DFT results

wurtzite BP in P63mc by RPA@r2SCAN => E − EZB 15.39 meV atom⁻¹
SiGe in P-6m2, #187 by RPA@r2SCAN => E − EZB 16.06 meV atom⁻¹
wurtzite aluminum arsenide in P63mc, #186 by MACE-MPA-0 (machine-learned potential) => E − EZB 0.32 meV atom⁻¹
zinc telluride in P6422, #181 by PBEsol => E − EZB 125.9 meV atom⁻¹